Calculated properties

| Formula | Space group | Functional | net spin moment [Bohr magnetons per atom] |
|---|---|---|---|
| VCsTe₂ | P4₂22 | r2SCAN+rVV10 | 0.50 |
| H | P6₃/mmc | r2SCAN+rVV10 | 0.00 |